WCrSi4 (Cmmm), (100) slab, thickness t = 4.4 Å by LDA (remark: doubtful) → density of electronic states g(E) within roughly 0.2 eV on either side of the Fermi level 0.781 states/eV per atom
FeNiB, (010) surface slab, ~8 Å thick ({100} of the parent tetragonal lattice), outermost Fe replaced by Mn by GGA-PBEsol → density of electronic states g(E) within roughly 0.2 eV on either side of the Fermi level 0.676 states/eV per atom, spin polarization around the Fermi energy -37.37 %, largest local magnetic moment (spin contribution) 3.152 Bohr magnetons
Zr2NbN3 (P-3m1) by GGA-PBEsol → density of electronic states g(E) within roughly 0.2 eV on either side of the Fermi level 0.362 states/eV per atom
L12 Pd3Fe (Pm-3m), (111) slab, thickness t = 6.6 Å by GGA-PBEsol → density of electronic states g(E) within roughly 0.2 eV on either side of the Fermi level 0.943 states/eV per atom, spin polarization around the Fermi energy -48.09 %, largest local magnetic moment (spin contribution) 3.275 Bohr magnetons
MnP-type CrP by GGA-PBE → density of electronic states g(E) within roughly 0.2 eV on either side of the Fermi level 0.826 states/eV per atom
FeNiS4 (P2/m) by optB88-vdW → density of electronic states g(E) within roughly 0.2 eV on either side of the Fermi level 0.556 states/eV per atom
Hf2VC3 (C2/m), (100) surface, 13.5 Å film by GGA-PBE (remark: doubtful: the k-mesh, or the interpolation on it, may be too coarse) → density of electronic states g(E) within roughly 0.2 eV on either side of the Fermi level 0.277 states/eV per atom
RhSi (P2_1/c), (010) slab, thickness t = 9.2 Å by PW91 → density of electronic states g(E) within roughly 0.2 eV on either side of the Fermi level 0.312 states/eV per atom
CoCuAl2 (P4/mmm), (110) slab, thickness t = 6.1 Å by LDA → density of electronic states g(E) within roughly 0.2 eV on either side of the Fermi level 0.586 states/eV per atom
TiW3 (Cmmm) by GGA-PBEsol → density of electronic states g(E) within roughly 0.2 eV on either side of the Fermi level 0.763 states/eV per atom
InPb (R-3m), (11-20) slab, thickness t = 7.0 Å by RPBE → density of electronic states g(E) within roughly 0.2 eV on either side of the Fermi level 0.549 states/eV per atom
θ-Al2Cu, (100) slab, thickness t = 12.0 Å by GGA-PBE → density of electronic states g(E) within roughly 0.2 eV on either side of the Fermi level 0.357 states/eV per atom
GaAl5 (C2/m), (100) surface, 6.0 Å film by GGA-PBEsol (remark: doubtful: the k-mesh, or the interpolation on it, may be too coarse) → density of electronic states g(E) within roughly 0.2 eV on either side of the Fermi level 0.417 states/eV per atom
HfZr2CN2 (I4mm), (110) slab, thickness t = 9.2 Å by GGA-PBE → density of electronic states g(E) within roughly 0.2 eV on either side of the Fermi level 0.203 states/eV per atom
ScSe, (110) surface slab, with a thickness of about 12 Å by LDA → density of electronic states g(E) within roughly 0.2 eV on either side of the Fermi level 0.600 states/eV per atom
WAs2 (C2/m) by r²SCAN → density of electronic states g(E) within roughly 0.2 eV on either side of the Fermi level 0.378 states/eV per atom
Ca2N (R-3m), (11-20) surface, 3.6 Å film by LDA → density of electronic states g(E) within roughly 0.2 eV on either side of the Fermi level 0.360 states/eV per atom
W2Mo (I4/mmm), (001) slab, thickness t = 14.2 Å by LDA → density of electronic states g(E) within roughly 0.2 eV on either side of the Fermi level 0.823 states/eV per atom
B1 VC, (001) slab, thickness t = 6.2 Å by revPBE → density of electronic states g(E) within roughly 0.2 eV on either side of the Fermi level 0.576 states/eV per atom
LiCd (Fd-3m), (311) slab, thickness t = 7.8 Å by BLYP → density of electronic states g(E) within roughly 0.2 eV on either side of the Fermi level 0.377 states/eV per atom
CaF2-type NiSi2, (111) slab, thickness t = 15.6 Å by LDA (VWN) → density of electronic states g(E) within roughly 0.2 eV on either side of the Fermi level 0.328 states/eV per atom
ordered Hf0.5Zr0.5Si (P2_1/m), (100) slab, thickness t = 5.3 Å by vdW-DF → density of electronic states g(E) within roughly 0.2 eV on either side of the Fermi level 0.617 states/eV per atom
HgSn3 (P6_3/mmc), (0001) slab, thickness t = 8.2 Å by GGA-PBEsol (remark: doubtful) → density of electronic states g(E) within roughly 0.2 eV on either side of the Fermi level 0.552 states/eV per atom
L12 MgAg3, (111) slab, thickness t = 4.7 Å by r²SCAN → density of electronic states g(E) within roughly 0.2 eV on either side of the Fermi level 0.333 states/eV per atom
CaCd3 (Pm-3m) by revPBE → density of electronic states g(E) within roughly 0.2 eV on either side of the Fermi level 0.574 states/eV per atom
NaBi, (110) surface slab, film thickness ~12 Å, {100}-oriented with respect to the parent cubic axes by PW91 (remark: doubtful) → density of electronic states g(E) within roughly 0.2 eV on either side of the Fermi level 0.532 states/eV per atom
Fe2O3 (R-3c), (0001) surface, 8.9 Å film by WC → density of electronic states g(E) within roughly 0.2 eV on either side of the Fermi level 1.006 states/eV per atom, spin polarization around the Fermi energy -49.18 %, largest local magnetic moment (spin contribution) 3.346 Bohr magnetons
γ-ZrH (P4_2/mmc) by GGA-PBEsol → density of electronic states g(E) within roughly 0.2 eV on either side of the Fermi level 0.543 states/eV per atom, avg. Fermi velocity v_F 3.520 10⁵ m/s
Al2Ru (Fm-3m), (110) slab, thickness t = 8.2 Å by LDA → density of electronic states g(E) within roughly 0.2 eV on either side of the Fermi level 0.578 states/eV per atom
Au3Ag2, (001) surface slab, film thickness ~7 Å, {110}-oriented with respect to the parent cubic axes by GGA-PBEsol → density of electronic states g(E) within roughly 0.2 eV on either side of the Fermi level 0.273 states/eV per atom
TiWCP (R3m), (11-20) slab, thickness t = 6.3 Å by r²SCAN → density of electronic states g(E) within roughly 0.2 eV on either side of the Fermi level 0.645 states/eV per atom
ThPd (Pnma), (001) slab, thickness t = 11.6 Å by r²SCAN → density of electronic states g(E) within roughly 0.2 eV on either side of the Fermi level 1.001 states/eV per atom